First-principles data

| Formula | Space group | Case | Method | Phonon frequency at 50% of cumulative κ_lat (grain size 100 nm) [cm-1] | Phonon frequency at 90% of cumulative κ_lat (grain size 100 nm) [cm-1] |
|---|---|---|---|---|---|
| Nd3RuO7 | Amm2 | at T = 300 K | r²SCAN | 87 | 320 |